Simulation summary

crystal; space group; theory; result
Ga5P4Sb; Imm2; PET-MAD-S 1.6 (machine-learned potential); volume 21.7 Å³/atom
HgZn7Te8; P3m1; PBEsol+U; effective mass of electrons 0.07 mₑ